Hf6W6BiSb3 [R3]; AM05 (remark: doubtful: it includes the strain energy of another functional's geometry); energy of mixing from Hf3W3Sb2 and Hf3W3Bi2 in the R32 structure 0.179 meV/atom